First-principles data

r²SCAN+rVV10 gives the reaction O-H* + Ru(PhEt)(Et-chd) → O-Ru(PhEt)(Et-chd·H)* (Ru(PhEt)(Et-chd) = (1-ethyl-1,4-cyclohexadiene)(ethylbenzene)ruthenium) on amorphous SiO2 with 4.1 OH per nm² (1.45 nm² cell) (remark: this method missed its lab check on barriers; a higher saddle may lie on the way; a lower path may exist; an approximate top, which may be no true saddle; one patch of a glass that a learned potential made; the slab has a lower form) an ETS relative to the separated reactants of -0.80 eV.